| Crystal | Symmetry | Functional | Result |
|---|---|---|---|
| Zr3GeP | Cmcm | DFT-r2SCAN | plasma frequency 2.61 eV; rms Fermi velocity 2.83 ×10⁵ m/s; resistivity times mean free path 21.9 ×10⁻¹⁶ Ω m²; lowest plasma frequency 2.17 eV; highest plasma frequency 3.25 eV; resistivity times mean free path along best axis 14.8 ×10⁻¹⁶ Ω m² |
| MnIr3 | I4/mmm | DFT-r2SCAN | bulk modulus 286 GPa |
| CuAu2Te4 | C2/m | DFT-r2SCAN | absorption of a small sphere in water (400 to 700 nm) 23 μm²/μm³; absorption of a small sphere in water (700 to 1350 nm) 1.9 μm²/μm³ |
| C6H2KN3O7 | P21/m | r2SCAN+rVV10 | electron effective mass 6.40 m_e |
| KZnSF | P63mc | DFT-r2SCAN | r2SCAN gap without the coupling 3.17 eV |
| TiRuAs | P-62m | DFT-r2SCAN | permittivity at 633 nm (ε1) 9.1; permittivity at 633 nm (ε2) 28 |
| BiPdF6 | Fm-3m | DFT-r2SCAN | density 4.65 g/cm³ |
| Ti6BiN | R-3m | DFT-r2SCAN | interband ε2 (0.5 eV) 48; interband ε2 (0.75 eV) 33; interband ε2 (1 eV) 27; interband ε2 (1.25 eV) 27; interband ε2 (1.5 eV) 27; interband ε2 (2 eV) 30 |
| Mg4RhZn | I4/mcm | DFT-r2SCAN | volume 19 Å³/atom |
| SrPd7Sb2P2 | C2/m | DFT-r2SCAN | width of hyperbolic range 0.00 eV; mean interband ε2 from 800 to 2500 nm 32 |
| Re4Si7 | Cm | DFT-r2SCAN | formation energy -0.4 eV/atom |
| CrAmTeO6 | P-31c | r2SCAN+U | largest spin moment within a sphere 5.49 μB; best other order less best altermagnet -85 meV per magnetic atom |
| cesium nickel trichloride | P63/mmc | r2SCAN+U+rVV10 | mean Bader charge (Cs) 0.88 e; mean Bader charge (Ni) 1.16 e; mean Bader charge (Cl) -0.68 e |
| Y8Sn3SbTe4 | R-3m | r2SCAN+rVV10 | colour CIELAB (L*) 68; colour CIELAB (a*) 0.00; colour CIELAB (b*) 3; colour CIELAB (C*) 3 |
| CoRu4Ga5 | P4/mmm | DFT-r2SCAN | states at the Fermi level 0.78 per eV per atom |
| IrSiS | P21 | DFT-r2SCAN | volume 16 Å³/atom |